| compound | system | method | remark | quadrupole coupling C_Q of ¹⁷O [MHz] | field-gradient asymmetry η |
|---|---|---|---|---|---|
| a-InGaZnO$_{4}$ at a low density of 4.75 g/cm³ | O atom (bonded to 2 In and 1 Ga at 1.85 to 2.14 Å), pristine, quenched model 1 | r2SCAN | such values missed their lab check; a learned potential made the glass | -4.58 | 0.65 |